{"formula": "Be2SnPbAs4", "sg": "I-4", "case": "at 2 GPa", "xc": "hybrid DFT (HSE06)", "calculated energy band gap [eV]": 0.56}
{"formula": "Ga3AlBP5", "sg": "R3m", "xc": "PET-OMat-S (machine-learned potential)", "remark": "without LO-TO splitting", "maximum zone-center phonon frequency (no LO-TO splitting) [cm-1]": 694}
{"formula": "TaRuGe", "sg": "P-6m2, no. 187", "xc": "hybrid DFT (HSE06)", "V/N [A^3/atom]": 15.1}
{"formula": "CdSiO3", "sg": "R-3, no. 148", "xc": "PET-OMat-S (machine-learned potential)", "stiffness matrix element C44 [GPa]": 32.35, "ν_VRH": 0.335, "polycrystalline P-wave velocity [km/s]": 6.475, "polycrystalline shear wave velocity [km/s]": 3.224, "Debye temperature from elastic wave velocities [K]": 487.4}
{"formula": "MgPb4Se4Te", "sg": "I4mm, no. 107", "xc": "PET-OMat-S (machine-learned potential)", "ΔE_f [eV per atom]": -0.60}
{"formula": "Y3Se4", "sg": "R-3m, no. 166", "xc": "hybrid DFT (HSE06)", "remark": "doubtful: it includes the strain energy of another functional's geometry", "ΔE_f [eV per atom]": -2.03}
{"formula": "SrLaPt2P2", "sg": "P-3m1, no. 164", "case": "+1% biaxial strain in the (0001) plane", "xc": "DFT (r2SCAN)", "lattice parameter a [Å]": 4.212, "lattice parameter c [Å]": 8.549, "ρ_calc [g/cm^3]": 8.578, "mean nearest-neighbour distance [Å]": 2.698, "shortest Sr–neighbor distance in the first coordination shell [Å]": 3.279, "maximum first-shell bond length around strontium [Å]": 3.293}
{"formula": "ScPd2Al3", "sg": "P6/mmm, no. 191", "xc": "DFT (r2SCAN)", "stiffness matrix element C33 [GPa]": 288.4, "stiffness matrix element C44 [GPa]": 72.70, "ν_VRH": 0.261, "polycrystalline P-wave velocity [km/s]": 6.324, "polycrystalline shear wave velocity [km/s]": 3.595, "Debye temperature from elastic wave velocities [K]": 466.5}
{"formula": "In2O2Te", "sg": "I4/mmm, no. 139", "xc": "DFT (r2SCAN)", "minimum optical phonon frequency ω_min at the Γ point (imaginary modes negative) [cm-1]": -58.04}
{"formula": "NpCl3", "sg": "P63/m, no. 176", "case": "+1.5% uniaxial strain along [0001]", "xc": "DFT-PBEsol", "magnetic moment per atom [Bohr magnetons per atom]": 1.00}
{"formula": "NbW3Se7Te", "sg": "P3m1, no. 156", "xc": "r2SCAN+D3(BJ)", "ΔE_f [eV per atom]": -0.62}
{"formula": "Ba2VO3H", "sg": "Immm", "case": "at 12 GPa", "xc": "PBEsol+DMFT", "largest long-lived d-shell local moment in the paramagnetic state [Bohr magnetons]": 1.951, "largest instantaneous d-shell magnetic moment [Bohr magnetons]": 2.212}